* a regular Si-Si bond near the interface of SiO2 on Si(001) (model 3), 1.6 Å into the Si from interface 1, total charge 0, reaction: Si-Si + HCl → Si-Cl + H-Si: RPBE (remark: one path at one site in one model; not checked against measurements) energy of reaction (final minus initial state) 0.60 eV